Simulation summary

Crystal; System; Functional; Remark; Result
Pca2_1 Hf0.5Zr0.5O2 (001) slab in vacuum (6 cation layers); polar axis c, Hf and Zr in alternate planes, at +3% biaxial strain, with 1 × (OH⁻ added on the positive face and H⁺ added on the negative face) per 28 Å² cell; LDA on r²SCAN+rVV10 geometries; "not checked against measurements; includes the effect of the field from its faces' net charge"; "excess energy per surface area (mean of both faces, relative to the equally strained crystal and free H2O at 0 K) 1.238 J/m²; energy relative to the bulk monoclinic (P21/c) phase without strain and free H2O at 0 K 531.6 meV per cation"
isolated slab with 8 metal-atom layers built from bulk P42/nmc HfO2 in the (100) orientation; indexed on a 3.6 × 3.6 × 5.2 Å cell, at +3% biaxial strain, bare; r²SCAN on r²SCAN+rVV10 geometries; "not checked against measurements; the film left that phase as it relaxed, and what it became depends on the search"; "surface excess energy per unit area, averaged over both sides and referenced to the equally strained crystal 1.353 J m-2; ΔE vs. unstrained bulk m-phase (P21/c) 598.0 meV per cation; magnitude of the vacuum potential step across the slab 0.00 eV"
Pca2_1 ZrO2 (001) slab in vacuum (12 cation layers); polar axis c, bare, faces named by its polarization as cut; one-shot HSE06 on r²SCAN+rVV10 orbitals and geometries; "not checked against measurements; the film left that phase as it relaxed, and what it became depends on the search"; "slab energy in excess of the bulk crystal divided by the total area of both surfaces 1.439 J m-2; energy with respect to the bulk monoclinic (P21/c) phase 262.2 meV per cation"